{"compound": "tetragonal GaBP2", "space_group": "#115", "method": "MACE-MPA-0 (machine-learned potential)", "c44 [GPa]": 68.04, "isotropic Poisson ratio (VRH)": 0.278, "empirically predicted hardness HV [GPa]": 7.589, "longitudinal sound speed in the polycrystalline material [km/s]": 6.558, "polycrystalline shear wave velocity [km/s]": 3.638, "elastic-constant Debye temperature TD [K]": 483.1}
{"compound": "rhombohedral Al4Nb3C6", "space_group": "#166", "method": "PET-OMat-S (machine-learned potential)", "bulk modulus K [GPa]": 208}
{"compound": "orthorhombic CdHgPBr", "space_group": "#25", "system": "at 6 GPa", "method": "PBE+SOC", "computed E_gap [eV]": 1.32}
{"compound": "monoclinic Pt2CuAl5", "space_group": "#6", "method": "PBEsol", "average volume per atom [A^3/atom]": 14.6}